Computed values

Na2Se5 (space group C2/m), +2.25% shear strain between [001] and [010] by hybrid DFT (HSE06) → mean distance to the nearest neighbour 2.587 Å, shortest distance from Na to its first shell of neighbours 3.015 Å, longest distance from Na to its first shell of neighbours 3.664 Å
Ca3FeRuO8 (space group R3m), on the lattice of Ba3FeRuO8 by DFT (r2SCAN) → mean distance to the nearest neighbour 1.921 Å, mean distance from the Ca site to its first shell of neighbours 2.852 Å
Mo4PtNi (space group Pm), on the lattice of Ru4PtNi by DFT (r2SCAN) → mean distance to the nearest neighbour 2.612 Å, mean distance from the Mo site to its 12 nearest neighbours 2.667 Å
NbPt3 (space group I4/mmm), +2.4% biaxial strain in the (001) plane, other dimensions held by DFT (r2SCAN) → mean distance to the nearest neighbour 2.853 Å, shortest distance from Pt to its first shell of neighbours 2.853 Å, longest distance from Pt to its first shell of neighbours 2.853 Å
InTe2 (space group P-3m1), +1% biaxial strain in the (10-10) plane, other dimensions held by DFT (r2SCAN) → mean distance to the nearest neighbour 3.005 Å, shortest distance from Te to its first shell of neighbours 3.005 Å, longest distance from Te to its first shell of neighbours 3.479 Å
ScHf4Tl5 (space group P4/mmm), on the lattice of ScTi4Tl5 by DFT (PBEsol) → mean distance to the nearest neighbour 3.001 Å, mean distance from the Hf site to its 12 nearest neighbours 3.034 Å
MnI2 (manganese iodide) (space group C2/m), on the lattice of MnAt2 by r2SCAN+D3(BJ) → mean distance to the nearest neighbour 2.931 Å, mean distance from the I site to its 3 nearest neighbours 2.936 Å
Hf3Ti2In3 (space group Immm), +1.2% shear strain between [001] and [100] by DFT (r2SCAN) → mean distance to the nearest neighbour 2.965 Å, shortest distance from Hf to its first shell of neighbours 2.996 Å, longest distance from Hf to its first shell of neighbours 3.222 Å
Sc4AsSe4 (space group C2/m), on the lattice of Sc4AsTe4 by DFT (r2SCAN) → mean distance to the nearest neighbour 2.769 Å, mean distance from the Se site to its first shell of neighbours 2.846 Å
Hg3STe2 (space group Imm2), on the lattice of Cd3STe2 by DFT (r2SCAN) → mean distance to the nearest neighbour 2.652 Å, mean distance from the Hg site to its 4 nearest neighbours 2.745 Å
Ag5In4 (space group Immm), on the lattice of Ag5Al4 by DFT (PBEsol) → mean distance to the nearest neighbour 2.791 Å, mean distance from the In site to its 12 nearest neighbours 2.843 Å
SrCu2O3 (space group Cmmm), +1.2% shear strain between [001] and [010] by DFT (r2SCAN) → mean distance to the nearest neighbour 2.017 Å, shortest distance from O to its first shell of neighbours 1.895 Å, longest distance from O to its first shell of neighbours 1.967 Å
CsKTeF6 (space group P312), +2.4% shear strain between [0001] and [11-20] by hybrid DFT (HSE06) → mean distance to the nearest neighbour 2.245 Å, shortest distance from K to its first shell of neighbours 2.663 Å, longest distance from K to its first shell of neighbours 2.679 Å
H4SnNCl3 (space group R3), on the lattice of H4SnNBr3 by hybrid DFT (HSE06) → mean distance to the nearest neighbour 1.611 Å, mean distance from the Cl site to its first shell of neighbours 2.271 Å
TlPtPO6 (space group P312), on the lattice of TlPtAsO6 by DFT (r2SCAN) → mean distance to the nearest neighbour 1.841 Å, mean distance from the P site to its 6 nearest neighbours 1.742 Å
ScGaAl2O6 (space group P-3m1), on the lattice of ScInAl2O6 by DFT (PBEsol) → mean distance to the nearest neighbour 1.942 Å, mean distance from the Ga site to its 6 nearest neighbours 2.106 Å
Bi2CN2O2 (space group P-3m1), on the lattice of Y2CN2O2 by DFT (PBEsol) → mean distance to the nearest neighbour 1.818 Å, mean distance from the Bi site to its 7 nearest neighbours 2.368 Å
CaCo2Ga2 (space group I4/mmm), on the lattice of CaCo2Si2 by DFT (r2SCAN) → mean distance to the nearest neighbour 2.426 Å, mean distance from the Ga site to its 4 nearest neighbours 2.280 Å
Ti3C2As (space group P63/mmc), -3% biaxial strain in the (10-10) plane, other dimensions held by DFT (r2SCAN) → mean distance to the nearest neighbour 2.169 Å, shortest distance from Ti to its first shell of neighbours 2.075 Å, longest distance from Ti to its first shell of neighbours 2.204 Å
Hf3B2 (space group P4/mbm), on the lattice of Ta3B2 by DFT (r2SCAN) → mean distance to the nearest neighbour 2.190 Å, mean distance from the Hf site to its first shell of neighbours 2.593 Å
BeMg3S2Se2 (space group R3m), -2.25% biaxial strain in the (10-10) plane, other dimensions held by hybrid DFT (HSE06) → mean distance to the nearest neighbour 2.335 Å, shortest distance from Mg to its first shell of neighbours 2.388 Å, longest distance from Mg to its first shell of neighbours 2.498 Å
Cu3Sn (space group P63/mmc), +4.5% shear strain between [0001] and [11-20] by DFT (r2SCAN) → mean distance to the nearest neighbour 2.576 Å, shortest distance from Cu to its first shell of neighbours 2.540 Å, longest distance from Cu to its first shell of neighbours 2.973 Å
MgV2O5 (space group Cmcm), +2.4% uniaxial strain along [001], other dimensions held by DFT (r2SCAN) → mean distance to the nearest neighbour 1.809 Å, shortest distance from O to its first shell of neighbours 1.634 Å, longest distance from O to its first shell of neighbours 2.038 Å
Co2NiAl (space group Fm-3m), +1.6% uniaxial strain along [111], other dimensions held by DFT (PBEsol) → mean distance to the nearest neighbour 2.422 Å, shortest distance from Co to its first shell of neighbours 2.422 Å, longest distance from Co to its first shell of neighbours 2.457 Å
Ga4Al2P3As3 (space group Pm), +3.6% uniaxial strain along [100], other dimensions held by DFT (r2SCAN) → mean distance to the nearest neighbour 2.411 Å, shortest distance from As to its first shell of neighbours 2.450 Å, longest distance from As to its first shell of neighbours 2.503 Å
Mo3SSe5 (space group Cm), +1.5% biaxial strain in the (001) plane, other dimensions held by r2SCAN+D3(BJ) → mean distance to the nearest neighbour 2.486 Å, shortest distance from Mo to its first shell of neighbours 2.396 Å, longest distance from Mo to its first shell of neighbours 2.541 Å
Lu2C (space group P-3m1), on the lattice of Sc2C by DFT (r2SCAN) → mean distance to the nearest neighbour 2.328 Å, mean distance from the Lu site to its 3 nearest neighbours 2.328 Å
B6As (boron subarsenide) (space group R-3m), +1.5% shear strain between [0001] and [11-20] by DFT (PBEsol) → mean distance to the nearest neighbour 1.779 Å, shortest distance from B to its first shell of neighbours 1.722 Å, longest distance from B to its first shell of neighbours 2.001 Å
CoOF (cobalt oxyfluoride) (space group P41212), on the lattice of TiOF by DFT (r2SCAN) → mean distance to the nearest neighbour 1.862 Å, mean distance from the Co site to its 6 nearest neighbours 2.038 Å
Cr5B3 (space group I4/mcm), +3.38% shear strain between [001] and [100] by DFT (r2SCAN) → mean distance to the nearest neighbour 2.065 Å, shortest distance from Cr to its first shell of neighbours 2.120 Å, longest distance from Cr to its first shell of neighbours 2.283 Å
KCuH3 (space group I4/mmm), on the lattice of KAuH3 by DFT (r2SCAN) → mean distance to the nearest neighbour 1.823 Å, mean distance from the Cu site to its first shell of neighbours 1.537 Å
PbHfSiO5 (space group C2/c), +1.5% biaxial strain in the (100) plane, other dimensions held by DFT (r2SCAN) → mean distance to the nearest neighbour 1.828 Å, shortest distance from O to its first shell of neighbours 1.640 Å, longest distance from O to its first shell of neighbours 2.019 Å